First-principles data

crystal & space group & system & method & remark & emission peak if radiative (electron capture at charge -2) [eV] \\
\hline
orthorhombic hafnium zirconium oxide HfZrO$_{4}$ & Cmmm & $\mathrm{Na_{Hf}}$ & r2SCAN with HSE06 band edges + a polaron self-interaction correction & such peaks were too low in GaN & 2.74 \\